DFT results

Ag segregated to a substitutional site at the Σ5 (310)[001] STGB in fcc Cu, uniaxial tensile strain along the GB normal at 0 K with fixed transverse dimensions, one silver atom per 0.20 nm² of GB, bicrystal of 40 sites, 3.6 Å wide at its narrowest, 12 Å between GBs | DFT (PBEsol) (remark: not checked against measurements; too small to tell from the scatter between runs) | ideal tensile strength change vs. pristine GB: -3.5 %
K substituting for Au at the Σ7 (321)[-111] symmetric tilt grain boundary in fcc Au, one K atom per 0.32 nm² of boundary, pulled along its normal at 0 K with the lateral lattice held, 44-site bicrystal 5.1 Å across at its narrowest with boundaries 12 Å apart | RPBE (remark: not checked against measurements; the boundary with K gave way in part first, so it may depend much on the loading steps) | ideal tensile strength change vs. pristine GB: -35.9 %